Calculated properties

1. CrZrNbN3 in I4mm: DFT-r2SCAN (remark: doubtful) formation energy per atom -1.24 eV atom⁻¹
2. SrBaB$_{2}$F$_{10}$ in Imm2: DFT-HSE06 formation energy per atom -3.49 eV atom⁻¹
3. Sn$_{2}$AuCuCa in P1: SevenNet-0 (machine-learned potential) formation energy per atom -0.42 eV atom⁻¹
4. AuCuK$_{2}$F$_{6}$ in I4/mmm: DFT (LDA) formation energy per atom -2.00 eV atom⁻¹
5. Pb6ZnSTe6 in R3m: PET-OMAD-S (machine-learned potential) formation energy per atom -0.35 eV atom⁻¹
6. Cu2CdSiS4 in Aem2: PET-OMat-S (machine-learned potential) formation energy per atom -0.40 eV atom⁻¹
7. GeSiC in Ima2: PET-OMAD-S (machine-learned potential) formation energy per atom 0.47 eV atom⁻¹
8. PtFe$_{3}$Hf$_{4}$ in Pmmm, ferromagnetic: DFT-PBEsol formation energy per atom -0.47 eV atom⁻¹